Simulation summary

- InTa$_{3}$O$_{9}$ in P2$_{1}$/m, monoclinic: DFT-HSE06 theoretical minimum vertical gap between the valence and conduction bands 4.57 eV, theoretical fundamental gap including spin–orbit effects 4.49 eV, theoretical spin-orbit-corrected direct band-gap energy 4.56 eV
- Li$_{2}$ThTe$_{3}$ in C2/m, monoclinic: DFT-HSE06 theoretical minimum vertical gap between the valence and conduction bands 1.85 eV, theoretical fundamental gap including spin–orbit effects 1.67 eV, theoretical spin-orbit-corrected direct band-gap energy 1.79 eV